Simulation summary

Br1 Cl5 Cs2 Ir1 (I4mm, #107)
functional: r²SCAN+rVV10
quadrupole coupling size (Br): 319 MHz
highest NQR line (Br): 159 MHz

La2 O5 Sr1 Zn1 (I4/mcm, #140)
functional: r2SCAN meta-GGA
quadrupole coupling size (La): 28.5 MHz
highest NQR line (La): 5.47 MHz
field gradient Vzz (Zn): -4.48 ×10²¹ V/m²
field gradient's asymmetry (Zn): 0.00
quadrupole coupling size (Zn): 13.2 MHz
highest NQR line (Zn): 3.96 MHz

Cs3BaMg2F9 (P-3m1)
functional: r2SCAN meta-GGA
quadrupole coupling size (Mg): 0.863 MHz
highest NQR line (Mg): 0.259 MHz

Hf3 Mn2 Zr1 (P4/mmm, #123)
functional: r2SCAN meta-GGA
quadrupole coupling size (Mn): 12.3 MHz
highest NQR line (Mn): 3.69 MHz

Co1 Si1 Ti1 (Pnma, #62)
functional: r2SCAN meta-GGA
quadrupole coupling size (Co): 26.6 MHz
highest NQR line (Co): 5.30 MHz
field gradient Vzz (Si): -1.42 ×10²¹ V/m²
field gradient's asymmetry (Si): 0.50

B1 Co2 Ru1 Zr1 (P4/mmm, #123)
functional: r2SCAN meta-GGA
quadrupole coupling size (Co): 44.0 MHz
highest NQR line (Co): 9.41 MHz
field gradient Vzz (Ru): -8.97 ×10²¹ V/m²
field gradient's asymmetry (Ru): 0.00
quadrupole coupling size (Ru): 99.8 MHz
highest NQR line (Ru): 29.9 MHz

Pd1 Pt1 Sb2 (P-3m1, #164)
functional: r2SCAN meta-GGA
quadrupole coupling size (Sb): 39.5 MHz
highest NQR line (Sb): 11.9 MHz

CsNdNb2O7 (P4/mmm)
functional: r2SCAN meta-GGA
quadrupole coupling size (Nb): 54.0 MHz
highest NQR line (Nb): 9.00 MHz

B4 Mg1 Ru1 (Pbam, #55)
functional: r2SCAN meta-GGA
quadrupole coupling size (Ru): 13.3 MHz
highest NQR line (Ru): 3.80 MHz

Zr6Ti4Al3Sb3 (P-62m)
functional: r2SCAN meta-GGA
quadrupole coupling size (Al): 8.06 MHz
highest NQR line (Al): 2.38 MHz
field gradient Vzz (Sb): 10.2 ×10²¹ V/m²
field gradient's asymmetry (Sb): 0.06
quadrupole coupling size (Sb): 133 MHz
highest NQR line (Sb): 40.0 MHz

H1 I1 S1 Sn1 (C2/m, #12)
functional: r²SCAN+rVV10
quadrupole coupling size (I): 499 MHz
highest NQR line (I): 146 MHz

F8 In2 Sr1 Ti1 (P2/m, #10)
functional: r²SCAN+U+rVV10
quadrupole coupling size (In): 146 MHz
highest NQR line (In): 24.1 MHz
field gradient Vzz (Ti): -5.77 ×10²¹ V/m²
field gradient's asymmetry (Ti): 0.96
quadrupole coupling size (Ti): 34.5 MHz
highest NQR line (Ti): 6.65 MHz

Cd3 Cl2 O2 (P2_1/c, #14)
functional: r2SCAN meta-GGA
quadrupole coupling size (Cl): 10.1 MHz
highest NQR line (Cl): 5.22 MHz

Co1 Ti1 V1 (Cmcm, #63)
functional: r2SCAN meta-GGA
quadrupole coupling size (V): 2.12 MHz
highest NQR line (V): 0.434 MHz
field gradient Vzz (Co): 1.23 ×10²¹ V/m²
field gradient's asymmetry (Co): 0.56
quadrupole coupling size (Co): 12.5 MHz
highest NQR line (Co): 2.60 MHz

ScPtIn2 (Cmcm)
functional: r2SCAN meta-GGA
quadrupole coupling size (In): 122 MHz
highest NQR line (In): 20.4 MHz

Au2 Ca1 Zn4 (P4_2/mnm, #136)
functional: r2SCAN meta-GGA
quadrupole coupling size (Zn): 12.6 MHz
highest NQR line (Zn): 3.75 MHz

BaSbO(BO3) (Pnma)
functional: r2SCAN meta-GGA
quadrupole coupling size (Sb): 642 MHz
highest NQR line (Sb): 188 MHz
field gradient Vzz (B): 2.64 ×10²¹ V/m²
field gradient's asymmetry (B): 0.00
quadrupole coupling size (B): 2.59 MHz
highest NQR line (B): 1.29 MHz

I3 Sc1 (R-3, #148)
functional: r²SCAN+rVV10
quadrupole coupling size (I): 332 MHz
highest NQR line (I): 98.9 MHz

CsYbAlSe3 (Cmcm)
functional: r²SCAN+rVV10
quadrupole coupling size (Al): 9.52 MHz
highest NQR line (Al): 2.74 MHz

IrPd2Zn3Ga3 (P-62m)
functional: r2SCAN meta-GGA
quadrupole coupling size (Zn): 7.04 MHz
highest NQR line (Zn): 2.06 MHz
field gradient Vzz (Ga): -8.47 ×10²¹ V/m²
field gradient's asymmetry (Ga): 0.09
quadrupole coupling size (Ga): 35.0 MHz
highest NQR line (Ga): 17.5 MHz

Ca2 F6 Sr1 (I4/mmm, #139)
functional: r2SCAN meta-GGA
quadrupole coupling size (Ca): 0.467 MHz
highest NQR line (Ca): 0.100 MHz

C6H5NO5S (P-1, #2)
functional: r²SCAN+rVV10
quadrupole coupling size (S): 5.11 MHz
highest NQR line (S): 2.60 MHz

Al2 Au1 Ba1 (R-3m, #166)
functional: r2SCAN meta-GGA
quadrupole coupling size (Al): 6.61 MHz
highest NQR line (Al): 1.98 MHz

As1 La2 Ni4 Sb3 (P-4m2, #115)
functional: r2SCAN meta-GGA
quadrupole coupling size (As): 88.1 MHz
highest NQR line (As): 44.1 MHz

Ba1 Mn1 P1 Zn1 (P4/nmm, #129)
functional: r²SCAN+rVV10
quadrupole coupling size (Mn): 12.6 MHz
highest NQR line (Mn): 3.77 MHz
field gradient Vzz (Zn): 1.48 ×10²¹ V/m²
field gradient's asymmetry (Zn): 0.00
quadrupole coupling size (Zn): 4.35 MHz
highest NQR line (Zn): 1.31 MHz

Mn1 Se3 Ti1 (C2/m, #12)
functional: r2SCAN meta-GGA
quadrupole coupling size (Ti): 4.04 MHz
highest NQR line (Ti): 0.862 MHz

Nb2 V1 W8 (C2/m, #12)
functional: r2SCAN meta-GGA
quadrupole coupling size (V): 0.596 MHz
highest NQR line (V): 0.128 MHz

Al1 Ga4 Rh1 (I4/mcm, #140)
functional: r2SCAN meta-GGA
quadrupole coupling size (Al): 17.9 MHz
highest NQR line (Al): 5.36 MHz

Mg3NiRh2In3 (P-62m)
functional: r2SCAN meta-GGA
quadrupole coupling size (Ni): 4.92 MHz
highest NQR line (Ni): 2.46 MHz
field gradient Vzz (In): 10.1 ×10²¹ V/m²
field gradient's asymmetry (In): 0.59
quadrupole coupling size (In): 188 MHz
highest NQR line (In): 30.5 MHz

Ba1 Ge1 Ir1 Sr1 (R3m, #160)
functional: r²SCAN+rVV10
quadrupole coupling size (Sr): 14.3 MHz
highest NQR line (Sr): 2.38 MHz
field gradient Vzz (Ge): 10.9 ×10²¹ V/m²
field gradient's asymmetry (Ge): 0.00
quadrupole coupling size (Ge): 51.8 MHz
highest NQR line (Ge): 8.63 MHz

LuNi4P2 (P42/mnm)
functional: r2SCAN meta-GGA
quadrupole coupling size (Ni): 6.07 MHz
highest NQR line (Ni): 3.06 MHz
field gradient Vzz (P): 1.78 ×10²¹ V/m²
field gradient's asymmetry (P): 0.45

Mo1 O6 Rb1 Ta1 (Imma, #74)
functional: r2SCAN meta-GGA
quadrupole coupling size (Ta): 1013 MHz
highest NQR line (Ta): 210 MHz
field gradient Vzz (Mo): 5.43 ×10²¹ V/m²
field gradient's asymmetry (Mo): 0.45
quadrupole coupling size (Mo): 2.89 MHz
highest NQR line (Mo): 0.836 MHz